Computed values

| Compound | System | Functional | Remark | Result |
|---|---|---|---|---|
| adsorbed AlH2I on Al/Sc-terminated Al3Sc(111) | - | optB88-vdW//rev-vdW-DF2 | the same calculation in rev-vdW-DF2 missed its lab check on binding energies; some starts fell apart, so it may be short-lived | ΔG_ads (harmonic approximation, 200 °C, 10 Pa) -0.61 eV; ΔG_ads (harmonic approximation, 300 °C, 10 Pa) -0.35 eV; ΔG_ads (harmonic approximation, 400 °C, 10 Pa) -0.10 eV |
| Ru(C2H4)Cp(CO)2 adsorbed on Ru(0001) | - | rev-vdW-DF2 | - | Bader charge on the adsorbate (net) -1.03 e; ΔΦ_ads at an area of 1.59 nm² per adsorbate -0.46 eV; highest unscaled harmonic adsorbate frequency ω_max 3114 cm-1 |
| freestanding (100)-oriented Hf0.5Zr0.5O2 thin film 8 cation layers thick, cut from the ferroelectric orthorhombic Pca2_1 phase | polar axis along c, alternating Hf and Zr planes, clean surfaces | r2SCAN+rVV10 | not checked against measurements | polar displacement at the film center normalized to the bulk value (along the bulk polar direction) 90 %; in-plane cation–anion polar displacement magnitude δ_∥ at the film center 0.259 Å; mid-film polar displacement δ_z (cations relative to anions, z toward the positive face) 0.006 Å |
| the aqueous cleavage of the Si-O bond of Si(CH3)(OH)2-OH (a cluster model of a low-k organosilicate) by H3PO4 | 3 further explicit waters, etchant at 1 mol/L, associative path | ωB97M-V/C-PCM//B3LYP-D4 | this method missed its lab check; the change with temperature is unreliable | log10 k (Eyring, per bond, k in s⁻¹, 80 °C, 1 M etchant) 0.6; log10 k (Eyring, per bond, k in s⁻¹, 160 °C, 1 M etchant) 0.9 |
| single Ir atom on unsupported 1H-phase MoS2 monolayer with a Mo vacancy and three of the S atoms bonded to it also missing, cut from the upper face | adsorption site on approach from below | r2SCAN+rVV10 | - | Bader charge on the Ir atom -0.13 e; Ir magnetic moment (Hirshfeld) 0.34 Bohr magnetons; M_tot 3 Bohr magnetons; d_min(Ir–S) 2.28 Å; d_min(Ir–Mo) 2.87 Å |
| Si dangling bond (backed by two C and one N) with added H near the interface of nitrided SiO2 on 4H-SiC(11-20) | d = 0.7 Å into 4H-SiC from interface 1 | r²SCAN | one site in one model; shallow levels aren't counted; a lower structure may be missing | stable charge state across the 4H-SiC band gap 0.00 e |
| the aqueous conversion of [Ti(C2H5NO2)(OH)3(H2O)2]⁺ (distorted octahedral, singlet, ligand bound by 1 carboxyl O, protonated at amine N) to [Ti(C2H4NO2)(OH)2(H2O)2]⁺ (octahedral, singlet, ligand bound by 1 amine N and 1 carboxyl O) | balanced by liquid water; ligand, in any protonation state: glycinate | r2SCAN-D4/SMD//B3LYP-D4 with no outer waters | not checked against measurements | ΔG° at 25 °C 10.0 kJ/mol |
| the Si vacancy on Ni/Si-terminated fluorite NiSi2(331) | ideal cut, lowest-energy termination | r2SCAN + transition-state theory with r2SCAN vibrations | this method missed its lab check on pure metals' adatoms; which defect holds an off-stoichiometry is unsure; this ideal face wouldn't be stable in equilibrium | log10 of the mass-transfer surface diffusivity δ_s·D_s in cm^3/s across [-110] at 100 °C, stoichiometric composition -47.6; log10 of the mass-transfer surface diffusivity δ_s·D_s in cm^3/s across [-110] at 300 °C, stoichiometric composition -33.5; log10 of the mass-transfer surface diffusivity δ_s·D_s in cm^3/s across [-110] at 400 °C, stoichiometric composition -29.6 |
| gas-phase reaction BH2(SMe) → BH2 + SMe | - | ωB97M-V//PBE0-D3(BJ) | not checked against measurements | reaction enthalpy for bond cleavage at 298 K 470.9 kJ/mol; reaction Gibbs free energy at 298 K and 1 bar 425 kJ/mol; reaction Gibbs free energy at 500 K and 1 bar 393 kJ/mol; reaction Gibbs free energy at 700 K and 1 bar 360 kJ/mol |
| the second intermediate in the aqueous cleavage of the Ga-O bond of Ga(OH)2(H2O)-OSi(OH)3 (a cluster model of a silicate of Ga) by HF with H3O⁺ | 3 further explicit waters, etchant at 1 mol/L, its parts already together, a path on which the metal first binds the new group; at this point: with the bond whole and a new group other than water on the metal | ωB97M-V/SMD//B3LYP-D4 | - | Ga-O WBO (bond to leaving group) 0.32; q_IAO(central Ga) 1.42 e; charge of the departing O atom in the intrinsic atomic orbital basis -0.86 e; Ga-F WBO (newly formed bond) 0.53 |
| 3C-SiC (F-43m) with N on 1.56% of the C sites (7.6×10²⁰ cm⁻³) | periodic array of neutral dopants, at the undoped r2SCAN lattice, no spin-orbit coupling | LAK on r2SCAN geometries | not checked against measurements | relative band velocity at E_F (doped/undoped, with the dopant-array band-folding correction) 1; Bloch character of the unfolded band at the Fermi energy 96 %; projection of the band onto N atoms at the Fermi surface 1.3 %; contribution of the replaced host atom to the band at the Fermi surface before doping 0.4 % |
| clean (111) surface of iridium | N atom (bonded to 2 H and N, and to Ir of the surface; one of 2 alike) of intact adsorbed N2H4, θ = 0.98 nm⁻² | RPBE ΔSCF on r2SCAN+rVV10 geometries | - | N 1s BE (vs. E_F, one-point calibration to experiment) 401.24 eV |